Simulation summary

Crystal  Case  Method  Remark  Minimum energy thermochemically required for the reaction at 0 K [eV]
gas-phase dissociative electron attachment e⁻ + HiPr-fmd → CH3CHNCHNHCH(CH3)2 + CH3⁻  parent molecule: N,N'-diisopropylformamidine  PBE0-D3(BJ)//ωB97X-D3(BJ)  not checked against measurements  3.16
WBr3 + Br⁻ channel of DEA to gaseous WBr4  -  B2GP-PLYP-D3(BJ)//ωB97X-D3(BJ)  not checked against measurements  0.23
the gas-phase dissociative ionization e⁻ + H3PO3 → HOPHO + OH⁺ + 2 e⁻  parent molecule: phosphonic acid  PBE0-D3(BJ)//ωB97X-D3(BJ)  not checked against measurements  17.84
reaction PH2(OH)(g) + e⁻ → PH2⁺(g) + OH(g) + 2e⁻  -  ωB97M-V//ωB97X-D3(BJ)  not checked against measurements  13.50